DFT results

HSE06 run on Al₅B₃N₈ in #6 finished: calculated bandgap energy = 5.16 eV
PBE0 run on As₂B₅P₃ in #160, +2% biaxial strain parallel to (0001) finished: calculated bandgap energy = 2.48 eV
PBE run on Al₃BN₆Y₂ in #8, under 4.5 GPa finished: first-shell Al bond distance (max.) = 2.002 Å, ΔV/V_0 = -3.641 %
AM05 run on zirconium nitride in #194, [0001] axis strained uniaxially by -0.5% (remark: doubtful) finished: Fermi velocity averaged over the Fermi surface = 4.776 10⁵ m/s